Compound  Symmetry  Case  Theory  Remark  Isotropic ⁶⁷Zn hyperfine coupling a [MHz]  Axial ⁶⁷Zn hyperfine coupling b (A∥ = a + 2b) [MHz]
wurtzite ZnO  P63mc  Os(Zn) defect, charge +1, spin 3/2, about Cs symmetry, nucleus: Zn with 4 O at 1.92 to 2.07 Å, 2.96 Å from the atom with the most spin, mean of 2 alike  HSE06 hybrid DFT  the ground state is unsure; the isotropic part lacks core polarization  4.30  0.17
c-BN  -  Zn on B's site, charge +1, spin 1, about C3v symmetry, nucleus: Zn with 4 N at 1.79 to 1.83 Å, part of the defect, 1.83 Å from the atom with the most spin  HSE06 hybrid DFT  the isotropic part lacks core polarization  -47.6  -6.97
C  Fd-3m  Zn on C's site, charge -1, spin 1/2, about C3v symmetry, nucleus: Zn with 4 C at 1.78 to 1.85 Å, part of the defect, 1.85 Å from the atom with the most spin  DD-PBE0 on HSE06 geometries  the isotropic part lacks core polarization  -29.2  27.7
InGaZnO4  P2/m  W(In)-Zn(Ga) complex, Ga and Zn ordered in rows, charge +1, spin 1/2, on the In site with 6 O at a mean 2.19 Å, about C1 symmetry, nucleus: Zn with 5 O at 1.96 to 2.25 Å, part of the defect, 3.68 Å from the atom with the most spin  PBEsol on HSE06 geometries  the isotropic part lacks core polarization  0.63  0.07